## thallium molybdate (space group C2)
r2SCAN results
calculated density: 6.91 g/cc
formation energy with respect to competing phases: -85 meV per atom
cohesive energy of the solid: 4.70 eV per atom

## mercuric bromide (space group Pbcn)
r²SCAN+rVV10 results
magnetic moment per atom: 0.00 μB/atom